(111) Fe surface (Fm-3m, cubic), slab thickness = 11.8 Å by r²SCAN (remark: doubtful) -> density of states within about 0.2 eV of the Fermi level 1.859 states/eV per atom
LiAl3 intermetallic, (100)-oriented slab, ~10 Å thick, outermost Al replaced by Pb by PW91 -> density of states within about 0.2 eV of the Fermi level 0.393 states/eV per atom
MnFe2Ni3 intermetallic (Pmmm, orthorhombic), (110) face, slab thickness = 4.0 Å by GGA-PBEsol -> density of states within about 0.2 eV of the Fermi level 0.855 states/eV per atom, spin polarisation near the Fermi level -56.06 %, largest spin moment on one atom 3.531 μB
Ir3Rh intermetallic (C2/m, monoclinic), (010) face, slab thickness = 6.8 Å by GGA-PBEsol -> density of states within about 0.2 eV of the Fermi level 1.577 states/eV per atom
InBi (P63/mmc) by GGA-PBEsol -> density of states within about 0.2 eV of the Fermi level 0.593 states/eV per atom
FeCo2Ni2 (C2/m), (100) surface, 10.6 Å film by GGA-PBEsol -> density of states within about 0.2 eV of the Fermi level 1.163 states/eV per atom, spin polarisation near the Fermi level -71.69 %, largest spin moment on one atom 2.634 μB
Hf2Nb3 intermetallic (Fmmm, orthorhombic), (010) face, slab thickness = 4.9 Å by GGA-PBE -> density of states within about 0.2 eV of the Fermi level 1.493 states/eV per atom
titanium niobium nitride (Ti2NbN3) (I4/mmm, tetragonal) by GGA-PBEsol -> density of states within about 0.2 eV of the Fermi level 0.420 states/eV per atom
1T-TiSe2 (P-3m1), sheet, 2 layers by rev-vdW-DF2 -> density of states within about 0.2 eV of the Fermi level 0.309 states/eV per atom
Heusler MnNi2Al by GGA-PBEsol -> density of states within about 0.2 eV of the Fermi level 0.656 states/eV per atom, mean Fermi velocity 4.363 10⁵ m/s, spin polarisation near the Fermi level -33.02 %, largest spin moment on one atom 3.215 μB
WPb2 intermetallic (P6_222, hexagonal), (0001) face, slab thickness = 12.6 Å by GGA-PBEsol -> density of states within about 0.2 eV of the Fermi level 0.770 states/eV per atom
Na2Au3 intermetallic (Immm, orthorhombic), (100) face, slab thickness = 9.5 Å by GGA-PBE -> density of states within about 0.2 eV of the Fermi level 0.195 states/eV per atom
palladium nickel indium antimonide (PdNiInSb), (100)-oriented slab, ~7 Å thick, indexed on the ordered crystal's axes by optB86b-vdW -> density of states within about 0.2 eV of the Fermi level 0.441 states/eV per atom
Ru2PtNi intermetallic (Pmmm, orthorhombic), (110) face, slab thickness = 6.5 Å by optB88-vdW -> density of states within about 0.2 eV of the Fermi level 1.578 states/eV per atom
PdAu intermetallic, (110)-oriented slab, t_film ≈ 10 Å, surface ∥ parent {100}_cubic by r2SCAN+SOC (remark: doubtful) -> density of states within about 0.2 eV of the Fermi level 0.773 states/eV per atom
lithium palladium antimonide (LiPd2Sb) (Fm-3m, cubic), (110) face, slab thickness = 11.3 Å by GGA-PBE -> density of states within about 0.2 eV of the Fermi level 0.424 states/eV per atom
NiO (Fm-3m), (001) surface, 8.4 Å film by RPBE (remark: not the ground state) -> density of states within about 0.2 eV of the Fermi level 0.425 states/eV per atom, spin polarisation near the Fermi level -2.42 %, largest spin moment on one atom 1.549 μB
Y2AlSnGe2 (C2/m), (100) surface, 5.2 Å film by AM05 -> density of states within about 0.2 eV of the Fermi level 0.367 states/eV per atom
SbVTe4 (Pmn21), (100) surface, 5.4 Å film by GGA-PBEsol -> density of states within about 0.2 eV of the Fermi level 0.521 states/eV per atom
chromium titanium sulfide (Cr2TiS4) (C2/m, monoclinic), (001) face, slab thickness = 5.3 Å by AM05 -> density of states within about 0.2 eV of the Fermi level 0.799 states/eV per atom, spin polarisation near the Fermi level 26.72 %, largest spin moment on one atom 1.476 μB
TaNbC2 (R-3m) by r²SCAN -> density of states within about 0.2 eV of the Fermi level 0.327 states/eV per atom, mean Fermi velocity 7.535 10⁵ m/s
VS2 (P63/mmc) by LDA -> density of states within about 0.2 eV of the Fermi level 0.979 states/eV per atom, largest spin moment on one atom 0.010 μB
TiMo3N2 (Imm2), (010) surface, 4.2 Å film by GGA-PBEsol -> density of states within about 0.2 eV of the Fermi level 0.723 states/eV per atom
Co2ZrSi2 (I4/mmm), (100) surface, 3.7 Å film by GGA-PBEsol -> density of states within about 0.2 eV of the Fermi level 0.923 states/eV per atom